Computed values

Ni2CoAl4 (space group R-3m) | SOGGA | density of states within about 0.2 eV of the Fermi level: 0.761 states/eV per atom
Ba2HfOS3 (space group Immm) | DFT (PBEsol) | elastic Debye temperature: 299.9 K
TiV2MoO6 (space group R3) | DFT (PBEsol) | reflectance at 589 nm: 52.34 % | refractive index at 589 nm: 2.620 | extinction coefficient at 589 nm: 2.981 | refractive index at 193 nm: 2.275 | extinction coefficient at 193 nm: 1.016
C6H4F8N2O6 (space group P-1), -0.5% uniaxial strain along [100] | HSE06+D3 | longest distance from O to its first shell of neighbours: 1.424 Å
CdZr3O (space group Cmcm), on the lattice of MgZr3O | PET-MAD-S 1.6 (machine-learned potential) | bulk modulus: 116 GPa
Sc2IrNi2Pt (space group P1) | BEEF-vdW | density of states within about 0.4 eV of the Fermi level: 0.873 states/eV per atom
CrRh6Ag (space group P4/mmm) | DFT (PBEsol) | density of states within about 0.2 eV of the Fermi level: 1.057 states/eV per atom | spin polarisation near the Fermi level: 12.29 % | shear modulus (Hill average): 134.1 GPa | Young's modulus (Hill average): 342.6 GPa | elastic constant C11: 384.8 GPa | elastic constant C12: 206.8 GPa
Pb2Sn2MgS5 (space group R3m) | r²SCAN-L (remark: doubtful: it includes the strain energy of another functional's geometry) | formation energy: -0.73 eV per atom
NbMoAl6 (space group Cmmm) | OFR2 | density of states within about 0.4 eV of the Fermi level: 0.352 states/eV per atom
Al3P2As (space group P3m1) | DFT (PBEsol) | volume: 21.3 Å³ per atom
V2FeIr3 (space group Cmmm) | PET-OMat-S (machine-learned potential) | lowest optical phonon at the zone centre (negative if imaginary): 69.36 cm⁻¹
Nb2Rh2TlSb (space group I-42d) | hybrid DFT (HSE06) | formation energy: -0.51 eV per atom
ordered Sn0.5Ge0.125Si0.375 (space group P3m1), at 3 GPa | GFN1-xTB (tight binding) | volume: 25.6 Å³ per atom
Al2B4PAs5 (space group Cm) | TASK | electron effective mass: 0.29 electron masses
Mn2Ag2AsS6 (space group C2/m), C2/m order with 56% unlike pairs | DFT (r2SCAN) (remark: doubtful: the cells may differ in a second way, such as a distortion that only some of them made, so their differences needn't come from the stated change) | magnetic moment: 0.64 μB per atom
HfMnIrSn (space group F-43m) | PBE0 | theoretical band gap: 1.96 eV
Co2PdGeSi2 (space group P4/mmm), at 12 GPa | optB86b-vdW | magnetic moment: 0.15 μB per atom
CrMn2I6 (space group C2/m), +1% biaxial strain in the (001) plane, other dimensions held | hybrid DFT (HSE06) | magnetic moment: 1.56 μB per atom
Xe (space group Fm-3m), at 4 GPa | HSE06+D3 | theoretical smallest direct gap: 7.694 eV; vs experiment: Xe (solid, Fm-3m) at ambient pressure: band gap 9.28 eV (exciton absorption spectrum)
Ba4P2S (space group Fd-3m) | hybrid DFT (HSE06) | volume: 42.0 Å³ per atom
Hf4O4TeS3 (space group I4mm) | LDA (VWN) | hole mass (harmonic mean over directions): 0.461 m_e
AlGa2N2P (space group P3m1) | hybrid DFT (HSE06) (remark: doubtful: it includes the strain energy of another functional's geometry) | formation energy: -0.57 eV per atom
Ti2SnP (space group P63/mmc) | PET-OMat-S (machine-learned potential) (remark: without LO-TO splitting) | highest zone-center phonon: 418 cm⁻¹
Sn4CdS4Te (space group I4/m), on the lattice of Pb4CdS4Te | hybrid DFT (HSE06) | theoretical band gap: 0.78 eV
InAlPAs (space group Pmm2), +1.5% uniaxial strain along [001] | DFT (PBEsol) | longest distance from In to its first shell of neighbours: 2.605 Å | mean transverse strain: -0.507 %
C6H3I3 (space group P2_12_12_1), at 6 GPa | HSE06+D3 (remark: without LO-TO splitting) | highest zone-center phonon: 3224 cm⁻¹
Pb3Hg4Se2Te5 (space group R3m) | DFT (PBEsol) | formation energy: -0.16 eV per atom
ordered NaSi0.75Ge0.25 (space group Pmm2), +1% biaxial strain in the (010) plane, other dimensions held | r²SCAN-L | density of states within about 0.2 eV of the Fermi level: 0.279 states/eV per atom
LaV2O6 (space group C2/m), -1.5% biaxial strain in the (010) plane | hybrid DFT (HSE06) | theoretical band gap: 0.00 eV
K5H4F (space group R-3m) | DFT (PBEsol) | onset of strong absorption (10 per μm): 3.547 eV | reflectance at 589 nm: 7.448 % | refractive index at 589 nm: 1.751 | extinction coefficient at 589 nm: 0.000 | refractive index at 193 nm: 1.201 | extinction coefficient at 193 nm: 0.605
Hf3SSe2Te3 (space group P3m1), +1.6% biaxial strain in the (0001) plane | hybrid DFT (HSE06) | theoretical band gap: 0.00 eV
Ti8C2N3 (space group C2/m) | PET-OMat-S (machine-learned potential) (remark: without LO-TO splitting) | highest zone-center phonon: 670 cm⁻¹